Calculated properties

## monoclinic HfO2 (space group P21/c), Ti on Hf's site, charge +1, spin 1/2, about C1 symmetry, nucleus: Ti with 7 O at 1.88 to 2.24 Å, part of the defect, 2.07 Å from the atom with the most spin
HSE06 results
remark: transition-metal guests' couplings missed their lab check; much of the isotropic part may be the PAW potential's error; the orbital term is left out, and may be large
⁴⁷Ti Fermi contact term a_iso: 3.23 MHz

## anatase (TiO₂), Cu replacing Ti, charge -1, spin 1, about D2d symmetry, nucleus: Ti with 6 O at 1.87 to 1.98 Å, 3.74 Å from the atom with the most spin, mean of 4 alike
PBEsol on HSE06 geometries results
remark: hardly checked against measurements for such a metal
⁴⁷Ti Fermi contact term a_iso: -1.44 MHz
⁴⁷Ti anisotropic hyperfine coupling b (A∥ = a + 2b): -0.57 MHz